We ran DFT-HSE06 on a Sc substitutional on Sn in rutile SnO<sub>2</sub> in #136 (charge state -1) and found that its distance from Sc to O (the 6 nearest O) is 2.10 Å and its stretching force constant between Sc and O (the 6 nearest O) is 3.8 eV/Å².